Q: What does r²SCAN give for a (100)-oriented Ag2SnSeS2 surface (space group Cmc21)?
A: The surface energy σ is 0.19 J m⁻².

Task: estimate the r²SCAN result for ThGeTe (space group I4/mmm).
Answer: modulus of rigidity 46 GPa and elastic modulus 115 GPa